Calculated properties

freestanding HfO2 membrane with (100) faces and 6 cation layers, derived from the polar oIII polymorph (Pca2_1), polar axis [001], bare (1×2) slab, 2 Y on Hf sites and 1 oxygen vacancy per 51 Å², dopants in the topmost cation layer by LDA on r2SCAN+rVV10 geometries (remark: the same calculation in r2SCAN+rVV10 missed its lab check; the doped film is only metastable; the doped film is only metastable with the dopants in the middle) → E_seg (vs. film center, negative = favorable) -0.632 eV per Y